First-principles data

Task: estimate the r2SCAN+D3(BJ) result for C₆H₁₆Al₂Cl₄N₂ (P1̄, No. 2) (at 1.5 gigapascals).
Answer: a-axis length 6.467 angstrom, unit cell dimension b 7.029 angstrom, c-axis length 7.804 angstrom, crystal density 1.698 g/cm³, mean nearest-neighbor separation 1.307 angstrom and shortest center-to-vertex distance in the Cl coordination polyhedron 2.108 angstrom